DFT results

Compound & Space group & Method & Magnetocrystalline anisotropy constant [MJ/m³] & Magnetocrystalline anisotropy (MCA) [meV per magnetic atom] & μ₀H_a [T] & κ (magnetic hardness) & Upper bound on (BH)_max [kJ/m³] & Spin contribution to the magnetization [T] \\
\hline
VW₂MnB₄ & Pmm2 & r2SCAN with spin–orbit coupling & 1.48 & 0.71 & 9.2 & 3.36 & 33 & 0.41 \\